Calculated properties

According to r2SCAN, the metal atom (of those within 4 Å) whose 1s level changes most at an O vacancy (charge +2) in amorphous indium gallium zinc oxide with an atomic ratio of In:Ga:Zn = 1:1:2 (remark: such values missed their lab check, which had only other elements; a learned potential made the glass; most sites include a lasting rearrangement of the glass) has an average absolute ¹¹⁵In quadrupole coupling constant C_Q over 6 sites occupied by In of 289 MHz, a ¹¹⁵In nuclear quadrupole coupling constant C_Q (absolute value, minimum over 6 indium sites) of 176 MHz, a max. absolute ¹¹⁵In QCC (C_Q, 6 In sites) of 380 MHz and a site-to-site variation in the absolute ¹¹⁵In quadrupole coupling constant C_Q (1σ, 6 indium sites) of 76 MHz.